Task: estimate the LAK + Boltzmann transport with a constant mean free path result for Ta (Im-3m, #229) (r2SCAN structure) (remark: the same calculation in r2SCAN missed its lab check).
Answer: apparent Hall density at T = 295 K based on the magnitude of the average RH 6.58 ×10²² cm⁻³ and carrier Hall mobility normalised to a mean free path of 1 nm at 295 K 2.09 cm² V⁻¹ s⁻¹

Q: What does HSE06 on r²SCAN+rVV10 geometries give for 1L CuInP2S6 (CuInP2S6 structure type) (at -4% biaxial strain, in a form with no polar shift, on the polar form's lattice) (remark: not checked against measurements)?
A: The energy relative to the polar phase is 70.26 meV per 10-atom cell.

Q: What does optB88-vdW//r²SCAN+rVV10 give for the reaction N-H* + Ru(EtCp)2 → N-Ru(EtCp)* + EtCpH (Ru(EtCp)2 = bis(ethylcyclopentadienyl)ruthenium) on NH2/NH3-terminated AlN(0001), with NH2 on 3/4 and NH3 on 1/4 of the topmost Al atoms (1.00 nm² cell) (remark: r2SCAN+rVV10 missed its lab check on barriers; a lower path may exist; crowded by its periodic images; the polar slab has an unscreened field)?
A: The activation energy from the adsorbed state is 3.41 eV.

Task: estimate the r²SCAN+rVV10 result for C2H6 adsorbed on a bare TiN(100) slab (coverage 0.86 per nm², intact).
Answer: substrate deformation energy E_def,sub 0.00 eV, deformation energy of the adsorbate 0.01 eV, adsorbate-surface interaction energy E_int at the adsorbed geometry -0.34 eV and nonlocal dispersion contribution to the adsorption energy -0.21 eV